First-principles data

r²SCAN+rVV10 run on Br₆NpSb in C2 finished: exfoliation energy normalised by in-plane area = 10.5 meV Å⁻², per-atom exfoliation energy = 59 meV/atom, monolayer ionization potential = 5.72 eV, monolayer electron affinity = 3.82 eV
DD-RSH-CAM run on Ag₂Ga₂SSe₃ in C2, Ag vacancy finished: (−1/0) defect level above the top of the valence band = 0.06 eV, (−1/0) defect level below the bottom of the conduction band = 2.05 eV
r2SCAN run on defect chalcopyrite ZnGa2Se4 in I-4, (100) surface, ending in half a plane of Se over ZnGa2, from the bulk band edges finished: CBM depth below vacuum = 4.63 eV
r²SCAN with HSE06 band edges run on zinc selenite in Pnma, F at the O position, Wyckoff 8d, x = 0.19, y = 0.08, z = 0.37 finished: spectral width of the emission at T = 300 K (e⁻ capture, initial q = +1) = 0.78 eV